DFT results

r2SCAN meta-GGA gives Hf$_{2}$ZrTaN [P4/mmm] a bulk modulus of 171 GPa.
r2SCAN meta-GGA gives KZnUN$_{3}$ [P2$_{1}$/m] an electron density-of-states effective mass of 8.1 m_e, an electron effective density of states (Nc) at room temperature of 5.8e+20 cm⁻³, an E$_{CB2}$ − E$_{CB1}$ of 0.19 eV, a hole eff. mass of 1.6 m_e, a hole DOS mass m$_{dh}$ of 3.1 m_e and an effective density of states in the valence band at room temperature of 1.4e+20 cm⁻³.
r2SCAN meta-GGA gives ordered Y$_{4}$Sn$_{2.5}$Ge$_{0.5}$ [I$\bar{4}$] a Fermi-level density of states g(E$_{F}$) in the presence of SOC of 0.10 per eV per atom.
HSE06 hybrid DFT predicts that CaVF5 [P21/c] has a theoretical minimum vertical gap between the valence and conduction bands of 3.78 eV.